DFT results

[LDA] SnCs2F6 (#225): direction-averaged optical dielectric constant = 2.132, n_avg (long-wavelength limit, mean over directions) = 1.460, refractive index difference n_e − n_o = 0.000, lowest optical phonon frequency at Γ (imaginary shown as negative) = 81.05 cm⁻¹
[PBEsol] VAg2LiS3Se (#8) (remark: doubtful): direction-averaged optical dielectric constant = 5.122, n_avg (long-wavelength limit, mean over directions) = 2.263
[PBEsol] MoLi2S4 (#227) (remark: doubtful): direction-averaged optical dielectric constant = 7.796, n_avg (long-wavelength limit, mean over directions) = 2.792
[PBEsol] cubic BiAgCs2Br6, biaxially strained by +3% in the (111) plane: direction-averaged optical dielectric constant = 5.348, n_avg (long-wavelength limit, mean over directions) = 2.313, refractive index difference n_e − n_o = -0.012
[PBEsol] Ag2CaS2 (#164) (remark: doubtful): direction-averaged optical dielectric constant = 7.984, n_avg (long-wavelength limit, mean over directions) = 2.826
[PBEsol] Bi2ScLiO6 (#146) (remark: doubtful): direction-averaged optical dielectric constant = 6.838, n_avg (long-wavelength limit, mean over directions) = 2.615
[PBEsol] GaAlAg2S4 (#121) (remark: doubtful): direction-averaged optical dielectric constant = 6.748, n_avg (long-wavelength limit, mean over directions) = 2.598
[PBEsol] Cu2SrSe2 (#15) (remark: doubtful): direction-averaged optical dielectric constant = 8.727, n_avg (long-wavelength limit, mean over directions) = 2.954